| formula | theory | remark | 0 K thermochemical threshold energy [eV] |
|---|---|---|---|
| gas-phase dissociative ionization e⁻ + TeH(OMe) → Te(OMe) + H⁺ + 2 e⁻ | CCSD(T)//ωB97X-D3(BJ) | not checked against measurements | 16.23 |